Simulation summary

InGaZnO4 in the amorphous phase, Ga atom (neighbours O at 1.81, 1.84, 1.85 and 1.90 Å; nearest metal Zn at 3.05 Å; 3.14 Å from the defect) at interstitial H (charge 0; as H on metal; nearest metals Zn at 1.7 Å, In at 2.2 Å, Ga at 2.7 Å, Ga at 3.1 Å and Ga at 3.2 Å); LAK on r2SCAN geometries (remark: a learned potential made the glass; the structure isn't a minimum in HSE06; this form is never the stable one in HSE06); net s spin on the atom (in its PAW sphere) -0.002 electrons; net p spin on the atom (in its PAW sphere) -0.003 electrons; net d spin on the atom (in its PAW sphere) 0.002 electrons